Calculated properties

r2SCAN meta-GGA predicts that the (10$\bar{1}$0) facet of Pd$_{2}$Al$_{2}$Si (space group P$\bar{3}$m1) has a workfunction of 4.9 eV.

GGA-PBE predicts that the (0001) facet of hcp Hf has a workfunction of 4.3 eV. In experiments on Hf (P63/mmc), the work function is 3.9 eV (commercially pure, 0.2-3% Zr).

r2SCAN meta-GGA predicts that the (112) facet of YAu$_{2}$Ga$_{2}$ (space group I4/mmm) has a workfunction of 3.9 eV.

r2SCAN meta-GGA predicts that the (11-22) surface of Ti (space group P6/mmm) has a workfunction of 3.8 eV. Measurements on Ti (P63/mmc) find a work function of 4.1 eV (polycrystal, preferred literature value).

r2SCAN meta-GGA predicts that the (001) facet of YMoC$_{2}$ (space group Pnma) has a workfunction of 4.4 eV.

r2SCAN meta-GGA predicts that the (010) surface of LuNi (space group Cmcm) (no spin) has a workfunction of 3.0 eV.

r2SCAN meta-GGA gives the (10$\bar{1}$1) facet of hexagonal close-packed Tc a workfunction of 4.7 eV. Experiment gives Tc (P63/mmc) a work function of 4.88 eV (polycrystal).

r2SCAN meta-GGA gives the (100) facet of Nb$_{5}$Pd$_{4}$P$_{4}$ (space group I4/m) a workfunction of 4.3 eV.

r2SCAN meta-GGA predicts that the (10$\bar{1}$1) facet of anti-NiAs-type RhB has a workfunction of 5.2 eV.

r2SCAN meta-GGA gives the (211) surface of Zr6AgAu (space group Pm-3) a workfunction of 3.6 eV.

r2SCAN meta-GGA gives the (110) facet of beta-brass (CuZn) (space group Pm$\bar{3}$m) a workfunction of 4.8 eV.

r2SCAN meta-GGA gives the (100) surface of ScMgIn (space group Cmmm) a workfunction of 4.0 eV.

r2SCAN meta-GGA gives the (10$\bar{1}$2) facet of ScMgTl (space group P6$_{3}$/mmc) a workfunction of 3.9 eV.

r2SCAN meta-GGA gives the (110) facet of ScNi (space group Pm$\bar{3}$m) (ISPIN = 1) a workfunction of 3.6 eV.

r2SCAN meta-GGA predicts that the (110) surface of L12 La3In (space group Pm-3m) has a workfunction of 2.8 eV.

r2SCAN meta-GGA gives the (111) facet of NbOs$_{2}$Ir (space group P4/mmm) a workfunction of 4.9 eV.